Simulation summary

Task: estimate the GGA-PBEsol result for Ti2Ni2Ga in P4/mbm.
Answer: volume 13.4 Å³ per atom

Q: What does r²SCAN give for In5AlAs6 in P31m?
A: The volume is 27.4 Å³ per atom.

Q: What does GGA-PBEsol give for orthorhombic VNbSi in Pnma?
A: The volume is 14.4 Å³ per atom.

Task: estimate the r2SCAN+SOC result for tetragonal Ru2LaGeP in I4mm.
Answer: volume 17.9 Å³ per atom

Task: estimate the PET-OMat-S (machine-learned potential) result for orthorhombic GaAl2Zn3Au6Sr3 in F222.
Answer: volume 22.1 Å³ per atom

Task: estimate the HSE result for Mg2Zn3S5 in Imm2.
Answer: volume 21.0 Å³ per atom

Task: estimate the SevenNet-0 (machine-learned potential) result for orthorhombic CaSrBa2P2O in Immm.
Answer: volume 27.3 Å³ per atom

Q: What does r²SCAN give for tetragonal CuBa2N2 in I4/mmm?
A: The volume is 21.3 Å³ per atom.